First-principles data

With HSE06@PBE, we obtain for a neutral S-on-Mo antisite in a sheet of MoS2 (under +1.5% of biaxial strain in its plane, 36-atom cell) an E_vac − E_CBM of 4.74 eV.
Calculations on In3Ga3Sb5As (Cm) with DFT-PBEsol yield an average nearest-neighbor distance around Sb (CN = 4) of 2.730 Å and an average nearest-neighbor distance around As (CN = 4) of 2.589 Å.
Calculations on a neutral Pd_Pt center in PtPdSe4 (P21/c) (24-atom cell) with mBJ yield a calculated maximum gap around the Fermi energy of 0.314 eV and a calculated HOMO-LUMO gap of 0.314 eV.
With PET-OMat-S (machine-learned potential), we obtain for a S_C center in Hf2TiCN2 (P3m1) (1 in 4) a substitution energy E_sub of 0.48 eV.
With r2SCAN+rVV10, we obtain for an atomically thin sheet of LuOBiS2 (P4/nmm) (1 layer) an ionisation energy of 4.92 eV.
Calculations on HfTiSi2Ge2 (P2) with DFT-PBEsol yield a heat of formation of -0.56 eV atom⁻¹.
With DFT (LDA), we obtain for TiTaCoAl3 (Amm2) an average DOS within approximately ±0.2 eV of the Fermi level of 0.789 states/eV per atom and a largest on-site spin moment of 0.000 Bohr magnetons.
With SevenNet-l3i5 (machine-learned potential), we obtain for TiBiRu2O6 (R3) (remark: doubtful: it relaxed to a cell whose proportions differ from the given one's by over 8%) an atomic volume of 11.9 Å^3/atom.